crystal	system	functional	remark	result
Pd at the fcc Cu Σ9 (114)[11̄0] symmetric tilt GB	1 solute atom per 1.08 nm²	DFT-r2SCAN	not checked against measurements	surface segregation energy from a substitutional site in bulk Cu, solute at its most stable site on either fracture surface (negative if bound) -0.26 eV
Zr at the coincidence interface of Cu(111) with Al-terminated wurtzite AlN(0001)	one solute atom per 0.72 nm², matched at 13:9 surface cells, rotated by 13.9°, AlN strained by -2.2% and -2.2%	DFT-r2SCAN	not checked against measurements; an idealized interface, with no sites tried inside the AlN; the conductor would break within itself first; includes a transfer of charge that parted faces wouldn't have	ΔE_seg^s, bulk Cu substitutional site → AlN fracture surface (negative if segregation is favored) 1.03 eV
Mg-segregated Cu(111)/W(110) coincidence interface	area per solute 1.11 nm², surface cell ratio 10:8, relative rotation 5.3°, residual W strain -0.3% / -2.3%	DFT-r2SCAN	not checked against measurements; an idealized interface, with no sites tried inside the W; the conductor would break within itself first	free-surface segregation energy in copper, solute on the Cu fracture surface, referenced to a bulk substitutional site (negative if bound) -0.61 eV
Se at the coincidence interface of Cu(111) with Ru(0001)	one solute atom per 0.72 nm², matched at 13:12 surface cells, rotated by 16.1°, Ru strained by -2.7% and -2.7%	DFT-r2SCAN	not checked against measurements; an idealized interface, with no sites tried inside the Ru; the conductor would break within itself first	solute segregation energy from a bulk Cu substitutional site to the Ru fracture surface (negative = favourable) -3.31 eV